DFT results

Q: What does PET-OMat-S (machine-learned potential) give for ZrPtGe (space group F-43m) (-4.5% biaxial strain in the (001) plane)?
A: The energy relative to the unstrained cell is 50.95 meV/atom and the mean in-plane stress, positive in tension is -9.306 GPa.

Q: What does r2SCAN+SOC give for tetragonal SrRhGa (space group P4/nmm) (-1.5% biaxial strain in the (001) plane)?
A: The calculated band gap is 0.00 eV.

Q: What does AM05 give for monoclinic InAl₆Sb₃As₄ (space group C2/m)?
A: The calculated band gap is 0.00 eV.

Task: estimate the MACE-MPA-0 (machine-learned potential) result for TiTaNbAl9 (space group Fmm2).
Answer: volume 15.4 Å³ per atom